Simulation summary

When a slab cut parallel to the (101̄0) plane of Sr₆RhSb₂ (thickness: approx. 8 Å, indexing: ordered cell, substitution: Na for outermost Sr) is calculated with PBEsol, the average nearest-neighbour interatomic distance is 3.036 Å, the thickness between the outermost atoms is 6.925 Å and the separation between a replacement atom and the closest atom in the rest of the thin film is 2.922 Å.
We ran r2SCAN on the Ca₂Zn₂SiGe(112̄0) surface (space group No. 187) (film 6.3 angstroms in thickness) and found that its average nearest-neighbour interatomic distance is 2.601 Å, its slab thickness between the outermost nuclei is 4.670 Å and its shortest interatomic distance d_min is 2.332 Å.
When the (100) surface of AgCuIn2Se4 (space group I-42m) (8.9 Å film) is calculated with r2SCAN, the average nearest-neighbour interatomic distance is 2.461 Å, the slab thickness between the outermost nuclei is 9.453 Å and the shortest interatomic distance d_min is 2.349 Å.
We ran HSE06 on the (010) surface of In2MnZr2S6 (space group C2/m) (5.4 Å film) (remark: not the ground state) and found that its average nearest-neighbour interatomic distance is 2.564 Å, its slab thickness between the outermost nuclei is 4.026 Å and its shortest interatomic distance d_min is 2.427 Å.
When the DyCuOSe(100) surface (space group No. 129) (film 3.8 angstroms in thickness) is calculated with PBEsol (remark: not the ground state), the average nearest-neighbour interatomic distance is 2.239 Å, the slab thickness between the outermost nuclei is 2.966 Å and the shortest interatomic distance d_min is 2.137 Å.
We ran PBEsol on the Ti₅Co₄Al(101) surface (space group No. 123) (film 11.3 angstroms in thickness) and found that its average nearest-neighbour interatomic distance is 2.475 Å, its slab thickness between the outermost nuclei is 10.57 Å and its shortest interatomic distance d_min is 2.333 Å.
When the CaRhPtGa₂(100) surface (space group No. 129) (film 4.2 angstroms in thickness) is calculated with r2SCAN, the average nearest-neighbour interatomic distance is 2.530 Å, the slab thickness between the outermost nuclei is 2.457 Å and the shortest interatomic distance d_min is 2.438 Å.
We ran r2SCAN on the TiCoAl(001) surface (space group No. 63) (film 4.0 angstroms in thickness) and found that its average nearest-neighbour interatomic distance is 2.268 Å, its slab thickness between the outermost nuclei is 2.153 Å and its shortest interatomic distance d_min is 2.213 Å.